Simulation summary

Crystal, Symmetry, Case, Method, Result
hexagonal LaCd2, #191, -, r²SCAN, largest atomic moment 0.15 μB; magnetisation 0.04 T; size of the spin polarisation at Fermi level 0.0 %; lead of parallel spins over the best other order 3 meV per magnetic atom
VNiSb, F-43m, "double counting: fixed, kelvin: 600", PBEsol+DMFT at 600 K with a fixed double counting, "magnetic ions' share of the states at the poorer edge of the gap by DMFT, taken as 0 if there is no gap or a wide band sets it 0.0 %"
trigonal BiRuTcO6, #163, transition: Curie, r²SCAN linear response, Curie-Weiss temperature by linear response -843 K; magnon bandwidth by linear response 141 meV
monoclinic Hf2TeO6, #14, -, r²SCAN, calculated band gap 3.6 eV